Computed values

1. Os3Te2Se6 (R-3): HSE calculated band gap 0.00 eV
2. tetragonal Rb$_2$PdGeO$_4$ (No. 86): r²SCAN mass per unit volume 4.07 g cm⁻³, ΔE vs. competing phases 77 meV/atom, E$_{coh}$ 4.07 eV/atom